crystal  symmetry  system  functional  result
D022 tantalum trialuminide  I4/mmm  substitutional gold impurity at the tantalum site, 1 in 9  HSE  density of electronic states g(E) within roughly 0.4 eV on either side of the Fermi level 0.166 states/eV per atom
Zr2Fe2In  P4/mbm  W substituting for Zr, 1 in 12  r²SCAN  density of electronic states g(E) within roughly 0.4 eV on either side of the Fermi level 0.696 states/eV per atom; spin polarization near E$_F$ -10.64 %; total magnetization of the cell 19.54 μB; maximum local spin moment 2.218 μB
hexagonal YPd$_6$Ga$_4$  P-6m2  substitutional mercury impurity at the gallium site (9-fold site), 1 in 12  r²SCAN+SOC  density of electronic states g(E) within roughly 0.4 eV on either side of the Fermi level 0.386 states/eV per atom
monoclinic Mo$_2$Si$_3$C$_5$  Cm  -  r²SCAN+SOC  density of electronic states g(E) within roughly 0.4 eV on either side of the Fermi level 0.301 states/eV per atom
orthorhombic CaIrAu  Imma  -  r²SCAN+rVV10  density of electronic states g(E) within roughly 0.4 eV on either side of the Fermi level 0.619 states/eV per atom
orthorhombic IrGaAl$_4$  Fddd  substitutional ruthenium impurity at the iridium site, 1 in 4  r²SCAN  density of electronic states g(E) within roughly 0.4 eV on either side of the Fermi level 0.322 states/eV per atom
orthorhombic La$_4$Ag$_3$AuSi$_4$  Imm2  -  r²SCAN+D3(BJ)+SOC  density of electronic states g(E) within roughly 0.4 eV on either side of the Fermi level 0.444 states/eV per atom
tetragonal Ti$_4$N$_3$  I4/mmm  neutral titanium vacancy defect (5-fold site), 35-atom cell  HSE12  density of electronic states g(E) within roughly 0.4 eV on either side of the Fermi level 0.381 states/eV per atom